Calculated properties

fluorinated (-111) surface of monoclinic HfO2 with 18.3 F atoms per nm², surface Hf atom (bonded to 3 O, 4 F and H; 2.2 Å below the adsorbate-free surface's top heavy atom) beside intact adsorbed trisilylamine, surface concentration Γ = 0.76 nm⁻² by r2SCAN+rVV10 (remark: the surface is metastable, as it has a lower form; a bond of the surface opens) → min. Hf-O bond distance 1.96 Å, longest Hf–O bond 2.25 Å, min. Hf-F bond distance 2.03 Å, longest Hf–F bond 2.37 Å, hafnium–hydrogen bond length 2.14 Å